Simulation summary

a (1 1 $\bar{1}$)-oriented Hf$_{3}$SnO$_{8}$ surface (space group P2) was studied in r2SCAN+rVV10, where its surface energy equals 1.73 J/m².

a (0001)-oriented BiRu$_{2}$O$_{6}$ surface (space group P$\bar{3}$1m) was studied in DFT (r2SCAN) (remark: may be polar), where its surface energy equals 0.89 J/m².